Simulation summary

## ilmenite-type cobalt titanate(10-17)
r²SCAN results
surface energy per unit area: 0.98 J m⁻²

## tungsten boride (W4B3) (Pc, No. 7), (100) face
r²SCAN results
surface energy per unit area: 3.26 J m⁻²

## Sm3SbO7(001) (Cmcm, No. 63)
r²SCAN results
surface energy per unit area: 1.32 J m⁻²

## La-Ni-Al compound LaNiAl6 (P4/mmm, No. 123), (103) face, no spin
r²SCAN results
surface energy per unit area: 1.32 J m⁻²

## CsPI3(110) (P2_1/c, No. 14)
r2SCAN+rVV10 results
surface energy per unit area: 0.17 J m⁻²

## KBePO4 (Pna21), (100) surface
r²SCAN results
surface energy per unit area: 0.57 J m⁻²

## Sr-Cd-Al compound SrCdAl3 (I4mm, No. 107), (101) face
r²SCAN results
surface energy per unit area: 0.96 J m⁻²

## K2TeBr2Cl4(10-1) (P2_1/c, No. 14)
r2SCAN+rVV10 results
surface energy per unit area: 0.17 J m⁻²

## D024 HfPt3 (P63/mmc), (10-11) surface
r²SCAN results
surface energy per unit area: 2.31 J m⁻²

## scandium aluminum hydride (Sc2AlH2) (P-3m1, No. 164), (10-10) face
r²SCAN results
surface energy per unit area: 1.31 J m⁻²

## tantalum nickel silicide (Ta2NiSi2) (C2/m, No. 12), (111) face, no spin
r²SCAN results
surface energy per unit area: 2.55 J m⁻²

## calcium mercury nitride (Ca2HgN) (P6_3/mmc, No. 194), (10-10) face
r²SCAN results
surface energy per unit area: 0.56 J m⁻²